| Crystal | System | Functional | Remark | Result |
|---|---|---|---|---|
| InGaZnO4 (amorphous, low density, 4.75 g/cm³) | hydroxyl's O at interstitial H (charge +1) | HSE06 ΔSCF on r²SCAN geometries | a learned potential made the glass; some sites aren't minima in HSE06; some sites include a lasting rearrangement of the glass | scatter (1σ) of the core-level O 1s binding-energy shift (over 32 sites) 0.33 eV |
| amorphous In-Zn mixed oxide with a molar In-to-Zn ratio of 1:5 | hydroxyl's O at interstitial H (charge -1; with two electrons trapped on metals) | LAK ΔSCF on r²SCAN geometries | a learned potential made the glass; most sites may ionize in a larger cell; some sites include a lasting rearrangement of the glass; most sites are probably less stable than at charge +1 | scatter (1σ) of the core-level O 1s binding-energy shift (over 8 sites) 0.45 eV |
| amorphous 4:1:1 indium-gallium-zinc oxide | O atom (of those within 4 Å) whose 1s level changes most at an O vacancy holding one H (charge -1; with two electrons trapped on metals) | LAK ΔSCF on r²SCAN geometries | not checked against measurements; a learned potential made the glass; most sites may ionize in a larger cell; some sites aren't minima in HSE06; some sites include a lasting rearrangement of the glass; most sites are probably less stable than at charge +1 | scatter (1σ) of the core-level O 1s binding-energy shift (over 10 sites) 0.32 eV |
| amorphous In-Ga-Zn oxide (In:Ga:Zn = 4:2:3) | O atom (of those within 4 Å) whose 1s level changes most at interstitial H (charge -1) | HSE06 ΔSCF on r²SCAN geometries | not checked against measurements; a learned potential made the glass; some sites include a lasting rearrangement of the glass; most sites probably have a lower form | scatter (1σ) of the core-level O 1s binding-energy shift (over 23 sites) 0.42 eV |
| amorphous Ga-Zn mixed oxide with a molar Ga-to-Zn ratio of 1:2 | hydroxyl's O at interstitial H (charge +1) | LAK ΔSCF on r²SCAN geometries | a learned potential made the glass; most sites include a lasting rearrangement of the glass | scatter (1σ) of the core-level O 1s binding-energy shift (over 8 sites) 0.56 eV |
| amorphous In-Zn oxide (In:Zn = 1:1) | hydroxyl's O at interstitial H (charge -1; with two electrons trapped on metals) | r²SCAN ΔSCF | a learned potential made the glass; most sites may ionize in a larger cell; some sites aren't minima in HSE06; most sites include a lasting rearrangement of the glass; most sites are probably less stable than at charge +1 | scatter (1σ) of the core-level O 1s binding-energy shift (over 16 sites) 0.48 eV |
| amorphous Ga2O3 | O atom (of those within 4 Å) whose 1s level changes most at an O vacancy holding one H (charge +1) | LAK ΔSCF on r²SCAN geometries | not checked against measurements; a learned potential made the glass; some sites include a lasting rearrangement of the glass | scatter (1σ) of the core-level O 1s binding-energy shift (over 12 sites) 0.53 eV |
| amorphous 1:3:6 indium-gallium-zinc oxide | hydroxyl's O at interstitial H (charge +1) | r²SCAN ΔSCF | a learned potential made the glass; some sites aren't minima in HSE06; some sites include a lasting rearrangement of the glass | scatter (1σ) of the core-level O 1s binding-energy shift (over 15 sites) 0.42 eV |
| amorphous 2:1:2 indium-gallium-zinc oxide | O atom (of those within 4 Å) whose 1s level changes most at an O vacancy holding one H (charge +1) | HSE06 ΔSCF on r²SCAN geometries | not checked against measurements; a learned potential made the glass; some sites include a lasting rearrangement of the glass | scatter (1σ) of the core-level O 1s binding-energy shift (over 12 sites) 0.38 eV |
| amorphous In-Zn mixed oxide with a molar In-to-Zn ratio of 1:3 | O atom (of those within 4 Å) whose 1s level changes most at an O vacancy holding one H (charge +1) | HSE06 ΔSCF on r²SCAN geometries | not checked against measurements; a learned potential made the glass; some sites aren't minima in HSE06; some sites include a lasting rearrangement of the glass | scatter (1σ) of the core-level O 1s binding-energy shift (over 12 sites) 0.37 eV |
| amorphous In-Ga mixed oxide with a molar In-to-Ga ratio of 1:2 | O atom (of those within 4 Å) whose 1s level changes most at an O vacancy holding one H (charge +1) | r²SCAN ΔSCF | not checked against measurements; a learned potential made the glass; some sites include a lasting rearrangement of the glass | scatter (1σ) of the core-level O 1s binding-energy shift (over 6 sites) 0.36 eV |